Task: estimate the HSE result for Si on Ga's site with added H near the interface of Si3N4 on the polar faces of GaN (at a depth of 0.8 Å in GaN, measured from interface 1 between its Ga face (0001) and Si<sub>3</sub>N<sub>4</sub>) (remark: one site in one model; its depth differs with its charge; not checked against measurements).
Answer: passivation reaction energy (negative if exothermic) exchanging atoms with H2 molecules (Fermi level at mid-gap of GaN) -0.90 eV

Task: estimate the r²SCAN result for a V_O–H pair near the monoclinic HfO<sub>2</sub>(001)/amorphous SiO<sub>2</sub> heterointerface (interface 2, 0.5 Å deep in the monoclinic HfO<sub>2</sub>) (remark: one site in one model; includes a wider rearrangement of the stack; not checked against measurements).
Answer: passivation reaction energy (negative if exothermic) exchanging atoms with H2 molecules (Fermi level at mid-gap of monoclinic HfO2) -1.01 eV

Task: estimate the HSE result for an O vacancy with added 2 H near the interface of orthorhombic Hf0.5Zr0.5O2(100) on amorphous SiO2 (5.9 Å into the orthorhombic Hf0.5Zr0.5O2 from interface 1) (remark: one site in one model; not checked against measurements).
Answer: passivation reaction energy (negative if exothermic) exchanging atoms with H2 molecules (Fermi level at mid-gap of orthorhombic Hf0.5Zr0.5O2) -0.34 eV

Q: What does HSE give for oxygen vacancy with incorporated hydrogen near the interface between amorphous Al<sub>2</sub>O<sub>3</sub> and the amorphous InGaZnO<sub>4</sub> beneath it (z = 0.4 Å into amorphous Al<sub>2</sub>O<sub>3</sub>, with z = 0 at interface 2) (remark: one site in one model; the defect moves or rebonds away from this site; an unsure charge correction; a lower structure may be missing; the passivant doesn't stay bonded at the defect; its depth differs with its charge; not checked against measurements)?
A: The passivation reaction energy (negative if exothermic) exchanging atoms with H2 molecules (Fermi level at mid-gap of amorphous InGaZnO4) is -1.94 eV.

Task: estimate the r²SCAN result for C on Si's site with added H near the interface of nitrided SiO2 on 4H-SiC(11-20) (0.9 Å from interface 1, 4H-SiC side) (remark: one site in one model; the passivant doesn't stay bonded at the defect; not checked against measurements).
Answer: passivation reaction energy (negative if exothermic) exchanging atoms with H2 molecules (Fermi level at mid-gap of 4H-SiC) -0.90 eV

Q: What does HISS give for C on O's site with added H near the interface of amorphous SiO2 on β-Ga2O3(-201) (interface 1, 3.2 Å deep in β-Ga<sub>2</sub>O<sub>3</sub>) (remark: one site in one model; includes a wider rearrangement of the stack; an unsure charge correction; the passivant doesn't stay bonded at the defect; its depth differs with its charge; not checked against measurements)?
A: The passivation reaction energy (negative if exothermic) exchanging atoms with H2 molecules (Fermi level at mid-gap of β-Ga2O3) is -3.53 eV.

Task: estimate the HISS result for the V_O + 2H defect close to the a-Al<sub>2</sub>O<sub>3</sub>/1L-WSe<sub>2</sub> interface (z = 1.7 Å into amorphous Al<sub>2</sub>O<sub>3</sub>, with z = 0 at interface 1) (remark: one site in one model; includes a wider rearrangement of the stack; not checked against measurements).
Answer: passivation reaction energy (negative if exothermic) exchanging atoms with H2 molecules (Fermi level at mid-gap of monolayer WSe2) -0.38 eV